We ran G₀W₀@r²SCAN on Pb4NaS5 in Immm and found that its reduction in band dispersion at EF by G₀W₀ corrections to r²SCAN is -2 %, its G0W0 occupied bandwidth (r2SCAN starting point) is 4.89 eV and its G0W0 quasiparticle weight at the Fermi level (r2SCAN starting point) is 0.669. When Nb8K3O10F4 in P4mm is calculated with G₀W₀@r²SCAN, the reduction in band dispersion at EF by G₀W₀ corrections to r²SCAN is -8 %, the G0W0 occupied bandwidth (r2SCAN starting point) is 9.02 eV and the G0W0 quasiparticle weight at the Fermi level (r2SCAN starting point) is 0.653. When InNb2S4 in Imm2 is calculated with G₀W₀@r²SCAN, the reduction in band dispersion at EF by G₀W₀ corrections to r²SCAN is -7 %, the G0W0 occupied bandwidth (r2SCAN starting point) is 7.19 eV and the G0W0 quasiparticle weight at the Fermi level (r2SCAN starting point) is 0.641. We ran G₀W₀@r²SCAN on SbSe2 in P-3m1 and found that its reduction in band dispersion at EF by G₀W₀ corrections to r²SCAN is -2 %, its G0W0 occupied bandwidth (r2SCAN starting point) is 5.98 eV and its G0W0 quasiparticle weight at the Fermi level (r2SCAN starting point) is 0.683. When Pb11Ta5O26 in C2/m is calculated with G₀W₀@r²SCAN, the reduction in band dispersion at EF by G₀W₀ corrections to r²SCAN is -52 %, the G0W0 occupied bandwidth (r2SCAN starting point) is 0.90 eV and the G0W0 quasiparticle weight at the Fermi level (r2SCAN starting point) is 0.751. We ran G₀W₀@r²SCAN on CsMo6Se7 in R-3 and found that its reduction in band dispersion at EF by G₀W₀ corrections to r²SCAN is -3 %, its G0W0 occupied bandwidth (r2SCAN starting point) is 5.53 eV and its G0W0 quasiparticle weight at the Fermi level (r2SCAN starting point) is 0.652. When MgIn5S8 in R-3m is calculated with G₀W₀@r²SCAN, the reduction in band dispersion at EF by G₀W₀ corrections to r²SCAN is -8 %, the G0W0 occupied bandwidth (r2SCAN starting point) is 1.56 eV and the G0W0 quasiparticle weight at the Fermi level (r2SCAN starting point) is 0.681. We ran G₀W₀@r²SCAN on BaTiSe3 in P63/mmc and found that its reduction in band dispersion at EF by G₀W₀ corrections to r²SCAN is -20 %, its G0W0 occupied bandwidth (r2SCAN starting point) is 5.46 eV and its G0W0 quasiparticle weight at the Fermi level (r2SCAN starting point) is 0.661. When Nb2LaLi2O7 in I4/mmm is calculated with G₀W₀@r²SCAN, the reduction in band dispersion at EF by G₀W₀ corrections to r²SCAN is -17 %, the G0W0 occupied bandwidth (r2SCAN starting point) is 1.52 eV and the G0W0 quasiparticle weight at the Fermi level (r2SCAN starting point) is 0.57. When lead diselenide in I4/mcm is calculated with G₀W₀@r²SCAN, the reduction in band dispersion at EF by G₀W₀ corrections to r²SCAN is -20 %, the G0W0 occupied bandwidth (r2SCAN starting point) is 6.10 eV and the G0W0 quasiparticle weight at the Fermi level (r2SCAN starting point) is 0.751. We ran G₀W₀@r²SCAN on Nb2Se3 in P21/m and found that its reduction in band dispersion at EF by G₀W₀ corrections to r²SCAN is -1 %, its G0W0 occupied bandwidth (r2SCAN starting point) is 6.64 eV and its G0W0 quasiparticle weight at the Fermi level (r2SCAN starting point) is 0.667. We ran G₀W₀@r²SCAN on Sn5SbTe4 in R-3m and found that its reduction in band dispersion at EF by G₀W₀ corrections to r²SCAN is -1 %, its G0W0 occupied bandwidth (r2SCAN starting point) is 8.14 eV and its G0W0 quasiparticle weight at the Fermi level (r2SCAN starting point) is 0.737. We ran G₀W₀@r²SCAN on NbHfC2 in R-3m and found that its reduction in band dispersion at EF by G₀W₀ corrections to r²SCAN is -1 %, its G0W0 occupied bandwidth (r2SCAN starting point) is 7.28 eV and its G0W0 quasiparticle weight at the Fermi level (r2SCAN starting point) is 0.744. When KNb2S4 in Imm2 is calculated with G₀W₀@r²SCAN, the reduction in band dispersion at EF by G₀W₀ corrections to r²SCAN is -2 %, the G0W0 occupied bandwidth (r2SCAN starting point) is 0.57 eV and the G0W0 quasiparticle weight at the Fermi level (r2SCAN starting point) is 0.595. When TiTeS in P3m1 is calculated with G₀W₀@r²SCAN, the reduction in band dispersion at EF by G₀W₀ corrections to r²SCAN is -6 %, the G0W0 occupied bandwidth (r2SCAN starting point) is 5.99 eV and the G0W0 quasiparticle weight at the Fermi level (r2SCAN starting point) is 0.64. When α-Al2BaGe2 is calculated with G₀W₀@r²SCAN, the reduction in band dispersion at EF by G₀W₀ corrections to r²SCAN is -8 %, the G0W0 occupied bandwidth (r2SCAN starting point) is 6.40 eV and the G0W0 quasiparticle weight at the Fermi level (r2SCAN starting point) is 0.726. When KSrN4 in C2/m is calculated with G₀W₀@r²SCAN, the reduction in band dispersion at EF by G₀W₀ corrections to r²SCAN is 8 %, the G0W0 occupied bandwidth (r2SCAN starting point) is 1.67 eV and the G0W0 quasiparticle weight at the Fermi level (r2SCAN starting point) is 0.517. We ran G₀W₀@r²SCAN on Bi3Ba2 in Immm and found that its reduction in band dispersion at EF by G₀W₀ corrections to r²SCAN is -4 %, its G0W0 occupied bandwidth (r2SCAN starting point) is 4.09 eV and its G0W0 quasiparticle weight at the Fermi level (r2SCAN starting point) is 0.70. We ran G₀W₀@r²SCAN on Ti8Li5O16 in P1 and found that its reduction in band dispersion at EF by G₀W₀ corrections to r²SCAN is 0.00 %, its G0W0 occupied bandwidth (r2SCAN starting point) is 0.98 eV and its G0W0 quasiparticle weight at the Fermi level (r2SCAN starting point) is 0.537.